a-SiO$_2$ (4.1 OH/nm²), reaction [C4H9O3P]H* + Hf(NMe2)4 → [C4H9O3P]Hf(NMe2)3* + HNMe2 (Hf(NMe2)4 = tetrakis(dimethylamido)hafnium) at a full inhibitor layer of butylphosphonic acid (bound by BuPO3H2 + OH* → PC4H10O3* + H2O; 3.4 per nm²), surface cell area 1.45 nm², p = 10 Pa
functional: transition-state theory on rev-vdW-DF2//r2SCAN+rVV10
remark: not checked against measurements; from a constrained structure, not a true saddle; one patch of a glass that a learned potential made; the slab has a lower form; the top may be a constrained point on the way into the layer; with estimated vibrations
k$_B$ T² d ln k/dT for the reaction from the adsorbed state at 250 °C: 0.40 eV
log10 k$_{fwd}$ (k$_{fwd}$ in s⁻¹, adsorbed reactant) at 250 °C: 6.4
log10 of the reactive uptake coefficient at 250 °C: -8.0